Within DFT-LDA, the V_Sn^{0} defect (next to 4 Sn) in ordered Ge0.4Sn0.6 (C2/m) (30-atom host supercell) is found to have a D(E) averaged from about 0.4 eV below to about 0.4 eV above E_F of 0.262 states/eV per atom.